Computed values

Q: What does CHGNet 0.3.0 (machine-learned potential) give for a two-dimensional (2D) nanosheet of Ga₄Te₃S?
A: The ΔE_mix vs. isostructural 2D GaS and 2D GaTe is 16.47 meV/atom.